Cd₂Hg₂SeS₃ [C2] / vdW-DF3-opt2 / energy of mixing from CdHgSe2 and CdHgS2 in the I-42d structure 2.700 meV/atom
CdHgSeS [Cc] / vdW-DF3-opt2 / energy of mixing from CdHgSe2 and CdHgS2 in the I-42d structure 2.450 meV/atom
Cd₂Hg₂Se₃S [C2] / TPSS (remark: doubtful: it includes the strain energy of another functional's geometry) / energy of mixing from CdHgSe2 and CdHgS2 in the I-42d structure 2.534 meV/atom